Computed values

According to transition-state theory on rev-vdW-DF2//r2SCAN+rVV10, bis(ethylcyclopentadienyl)ruthenium adsorbed on a full inhibitor layer of butylsilane (bound by SiH3(nBu) → SiC4H11* + ½ H2; 6.1 per nm²), less one molecule per cell, on clean Cu(111) (1.48 nm² periodic slab, gas held at 10 Pa) (remark: not checked against measurements; with estimated vibrations) has a log10 of the equilibrium fractional coverage by the intact molecule, ignoring reactions (250 °C) of -8.0.